DFT results

Al1 N2 P1, isolated sheet, biaxial strain ε_∥ = -0.8% / r2SCAN / electron effective mass 0.31 m_0
strontiofluorite (strontium fluoride), -0.8% equibiaxial strain in (110) / PBE / electron effective mass 0.51 m_0